{"formula": "the gas-phase dissociative electron attachment e⁻ + RhCp(CO)(PF3) → RhCp(CO) + PF3⁻", "xc": "r2SCAN-D4//ωB97X-D3(BJ)", "remark": "not checked against measurements; a ground state's spin is unsure", "0 K thermochemical threshold energy [eV]": 2.75}
{"formula": "the gas-phase dissociative ionization e⁻ + AlH(AsH3) → Al(AsH3) + H⁺ + 2 e⁻", "xc": "ωB97M-V//ωB97X-D3(BJ)", "remark": "not checked against measurements; the neutral has a lower form", "0 K thermochemical threshold energy [eV]": 16.55}
{"formula": "dissociative ionization of gaseous AlH₂I into AlHI + H⁺ + 2 e⁻ by electron impact", "xc": "r2SCAN-D4//ωB97X-D3(BJ)", "remark": "not checked against measurements", "0 K thermochemical threshold energy [eV]": 16.91}
{"formula": "gas-phase dissociative attachment (e + WCl(OH) → OH + WCl⁻)", "xc": "CCSD(T)//ωB97X-D3(BJ)", "remark": "not checked against measurements; a ground state's spin is unsure", "0 K thermochemical threshold energy [eV]": 3.43}
{"formula": "gas-phase dissociative electron attachment e⁻ + Ti(NMe2)2(OH)2 → Ti(NMe2)(OH)2⁻ + NMe2", "xc": "ωB97M-V//ωB97X-D3(BJ)", "remark": "not checked against measurements; a ground state's spin is unsure", "0 K thermochemical threshold energy [eV]": 2.87}
{"formula": "gas-phase dissociative electron attachment e⁻ + Zr(NMe2)4 → Zr(NMe2)3⁻ + NMe2", "xc": "ωB97M-V//ωB97X-D3(BJ)", "remark": "not checked against measurements", "0 K thermochemical threshold energy [eV]": 3.71}
{"formula": "reaction Si(OH)₂(g) + e⁻ → Si(OH)⁺(g) + OH(g) + 2e⁻", "xc": "PBE0-D3(BJ)//ωB97X-D3(BJ)", "remark": "not checked against measurements", "0 K thermochemical threshold energy [eV]": 11.95}
{"formula": "the gas-phase dissociative ionization e⁻ + Cu(OH) → Cu + OH⁺ + 2 e⁻", "xc": "B2GP-PLYP-D3(BJ)//ωB97X-D3(BJ)", "remark": "not checked against measurements", "0 K thermochemical threshold energy [eV]": 16.05}
{"formula": "gas-phase dissociative electron attachment e⁻ + SiEt(OMe) → SiEt + OCH3⁻", "xc": "r2SCAN-D4//ωB97X-D3(BJ)", "remark": "not checked against measurements", "0 K thermochemical threshold energy [eV]": 3.05}
{"formula": "the gas-phase ion-pair formation e⁻ + Ru(CO)(N2) → Ru(CO)⁻ + N2⁺ + e⁻", "xc": "CCSD(T)//ωB97X-D3(BJ)", "remark": "not checked against measurements; spin-contaminated", "0 K thermochemical threshold energy [eV]": 15.01}
{"formula": "dissociative ionization of gaseous SiCl₂(C₂H₄) into SiCl(C₂H₄) + Cl⁺ + 2 e⁻ by electron impact", "xc": "B2GP-PLYP-D3(BJ)//ωB97X-D3(BJ)", "remark": "not checked against measurements", "0 K thermochemical threshold energy [eV]": 17.40}
{"formula": "gas-phase ion-pair formation e⁻ + InMe(NMe3) → In(NMe3)⁺ + CH3⁻ + e⁻", "xc": "CCSD(T)//ωB97X-D3(BJ)", "remark": "not checked against measurements", "0 K thermochemical threshold energy [eV]": 6.98}
{"formula": "dissociative attachment of a free electron to CFCl₂Br (gas phase, products CCl₂Br⁻ and F)", "xc": "PBE0-D3(BJ)//ωB97X-D3(BJ)", "remark": "not checked against measurements", "0 K thermochemical threshold energy [eV]": 2.36}
{"formula": "gas-phase dissociative electron attachment e⁻ + MeCN → CH2CN⁻ + H", "case": "parent molecule: acetonitrile", "xc": "PBE0-D3(BJ)//ωB97X-D3(BJ)", "remark": "not checked against measurements", "0 K thermochemical threshold energy [eV]": 2.45}
{"formula": "the gas-phase dissociative ionization e⁻ + ClO → O + Cl⁺ + 2 e⁻", "xc": "ωB97M-V//ωB97X-D3(BJ)", "remark": "not checked against measurements", "0 K thermochemical threshold energy [eV]": 15.77}
{"formula": "electron-induced heterolytic cleavage CHF₂O → COF₂⁺ + H⁻ in the gas phase", "case": "parent molecule: difluoromethoxy radical", "xc": "B2GP-PLYP-D3(BJ)//ωB97X-D3(BJ)", "remark": "not checked against measurements", "0 K thermochemical threshold energy [eV]": 12.52}
{"formula": "gas-phase ion-pair formation e⁻ + SiH(OEt)3 → SiH(OEt)2⁺ + OEt⁻ + e⁻", "xc": "ωB97M-V//ωB97X-D3(BJ)", "remark": "not checked against measurements", "0 K thermochemical threshold energy [eV]": 9.72}
{"formula": "reaction SnCl₂(AsH₃)(g) + e⁻ → SnCl(AsH₃)⁺(g) + Cl(g) + 2e⁻", "xc": "B2GP-PLYP-D3(BJ)//ωB97X-D3(BJ)", "remark": "not checked against measurements", "0 K thermochemical threshold energy [eV]": 10.32}
{"formula": "ZnCl₂⁻ + C₂H₄⁺ ion-pair channel of gas-phase ZnCl₂(C₂H₄) under electron impact", "xc": "PBE0-D3(BJ)//ωB97X-D3(BJ)", "remark": "not checked against measurements", "0 K thermochemical threshold energy [eV]": 9.42}
{"formula": "the gas-phase dissociative electron attachment e⁻ + GeFCl2 → GeCl2⁻ + F", "xc": "PBE0-D3(BJ)//ωB97X-D3(BJ)", "remark": "not checked against measurements", "0 K thermochemical threshold energy [eV]": 1.66}
{"formula": "the gas-phase dissociative ionization e⁻ + AlMe3(PMe3) → AlMe3 + PMe3⁺ + 2 e⁻", "xc": "B2GP-PLYP-D3(BJ)//ωB97X-D3(BJ)", "remark": "not checked against measurements", "0 K thermochemical threshold energy [eV]": 8.64}
{"formula": "dissociative ionization of gaseous AlCl(OH₂) into Al(OH₂) + Cl⁺ + 2 e⁻ by electron impact", "xc": "PBE0-D3(BJ)//ωB97X-D3(BJ)", "remark": "not checked against measurements; a structure keeps a stray imaginary mode", "0 K thermochemical threshold energy [eV]": 18.04}
{"formula": "gas-phase dissociative ionization e⁻ + IrMe2 → IrMe⁺ + CH3 + 2 e⁻", "xc": "ωB97M-V//ωB97X-D3(BJ)", "remark": "not checked against measurements", "0 K thermochemical threshold energy [eV]": 10.90}
{"formula": "the gas-phase dissociative electron attachment e⁻ + LuMe3 → LuMe2⁻ + CH3", "xc": "B2GP-PLYP-D3(BJ)//ωB97X-D3(BJ)", "remark": "not checked against measurements", "0 K thermochemical threshold energy [eV]": 1.79}